TaWMo₂ in P4/mmm was studied in PET-MAD-S 1.6 (machine-learned potential), where its mean atomic volume equals 16 Å³ per atom.
SnAu2InBi in P3m1 was studied in DFT-PBEsol, where its mean atomic volume equals 27 Å³ per atom.
Within DFT-PBEsol, a bismuth-on-tellurium substitution (Bi_Te) in Ag₂SnSe₂Te in Cm (substituted fraction x = 1/6) is found to have a ΔE_sub of 0.7 eV.
Within HISS, Zr2VC in P63/mmc is found to have a N(E) within ~0.2 eV of E_F of 0.427 states/eV per atom, a DOS spin polarization near E_F of 12.22 % and a maximum local spin moment of 2.315 μ_B.